{"formula": "V2MoRu", "sg": "No. 225", "xc": "r2SCAN meta-GGA", "atomic volume [Å³/atom]": 14}
{"formula": "Mn4FeGa", "sg": "No. 12", "xc": "r2SCAN meta-GGA", "atomic volume [Å³/atom]": 13}
{"formula": "HgBi2", "sg": "No. 164", "xc": "DFT (PBEsol)", "atomic volume [Å³/atom]": 31}
{"formula": "GeNb2O6", "sg": "C2/c", "xc": "HSE06 hybrid DFT", "atomic volume [Å³/atom]": 13}
{"formula": "PbGa2O5", "sg": "No. 63", "xc": "r2SCANh", "atomic volume [Å³/atom]": 12}
{"formula": "Al4GeSb2Te", "sg": "No. 121", "xc": "HSE06+D3", "atomic volume [Å³/atom]": 27}
{"formula": "AcH2", "sg": "Fm-3m", "xc": "r2SCAN meta-GGA", "atomic volume [Å³/atom]": 17}
{"formula": "Cu2GeSeS2", "sg": "Imm2", "xc": "r2SCAN+rVV10", "atomic volume [Å³/atom]": 19}